DFT results

compound & space group & system & theory & remark & result \\
\hline
diamond cubic Si & Fd-3m & interstitial Tc, charge -1, spin 1, about Td symmetry, nucleus: Si with 4 Si at 2.31 to 2.36 Å, 4.77 Å from the atom with the most spin, mean of 4 alike & HSE06 & sensitive to the k-mesh & site spin magnetisation (Voronoi-cell integration) 0.009 electrons; atomic s spin population ρ_s (PAW sphere) -0.002 electrons; integrated p spin density inside the atomic PAW sphere -0.005 electrons; d-orbital spin population in the atom's PAW sphere 0.004 electrons \\
4H-SiC & P63mc & Si on C's site next to a vacancy of C, 4H polytype, charge -1, spin 1/2, on the quasi-cubic site of C and the quasi-cubic site of C, about C1 symmetry, nucleus: C with 4 Si at 1.87 to 1.96 Å, 4.64 Å from the atom with the most spin, mean of 2 alike & r2SCAN on HSE06 geometries & - & site spin magnetisation (Voronoi-cell integration) 0.061 electrons \\